{"formula": "AlAs₈Ga₇", "sg": "F4̄3m", "case": "chromium on the gallium site (Cr_Ga), ordered alloy, Wyckoff position 4a, coordinated by 4 As at an average distance of 2.46 Å", "xc": "DD-RSH-CAM", "remark": "may be too deep; this method missed its lab check on levels", "zero-phonon line (ZPL) for electron capture at q = 0 [eV]": 1.25, "Franck–Condon shift for electron capture at charge 0 [eV]": 0.13, "avg. phonon energy (e⁻ capture at q = 0) [meV]": 25, "lower-bound estimate of the Huang–Rhys parameter S for electron trapping in charge state 0": 5.4, "classical activation energy for non-radiative electron capture by a centre of charge 0 [eV]": 2.32, "PL peak position for radiative electron capture by the 0 charge state [eV]": 1.11}
{"formula": "3R-MoS2", "sg": "R3m", "case": "Ce on Mo's site", "xc": "DFT-HSE06", "remark": "not checked against measurements", "zero-phonon line (ZPL) for electron capture at q = -1 [eV]": 0.98, "Franck–Condon shift for electron capture at charge -1 [eV]": 0.03, "PL peak position for radiative electron capture by the -1 charge state [eV]": 0.95, "emission FWHM at 300 K for electron capture in charge state -1 [eV]": 0.09}
{"formula": "CdMg₃Te₄", "sg": "P4̄3m", "case": "bismuth on the magnesium site (Bi_Mg), alloy with ordered site occupancies", "xc": "DD-RSH-CAM", "ZPL energy for hole capture by the 0 charge state [eV]": 2.17, "Franck-Condon shift dFC for capture of a hole by a center of charge 0 [eV]": 0.83, "average phonon energy for hole capture in charge state 0 [meV]": 12, "lower-bound estimate of the Huang–Rhys parameter S for hole trapping in charge state 0": 67.7, "classical nonradiative hole-trapping barrier (defect charge 0 before capture) [eV]": 0.54, "luminescence band maximum for radiative capture of a hole by the defect with charge 0 [eV]": 1.34}
{"formula": "tetragonal BaO₃Ti", "sg": "P4mm", "case": "palladium on the titanium site (Pd_Ti)", "xc": "DFT-HSE06", "remark": "the perfect host is probably unstable at 0 K; a charge may not be stable", "ZPL energy for hole capture by the -2 charge state [eV]": 1.71, "Franck-Condon shift dFC for capture of a hole by a center of charge -2 [eV]": 1.05, "average phonon energy for hole capture in charge state -2 [meV]": 76, "lower-bound estimate of the Huang–Rhys parameter S for hole trapping in charge state -2": 13.8, "classical nonradiative hole-trapping barrier (defect charge -2 before capture) [eV]": 0.10}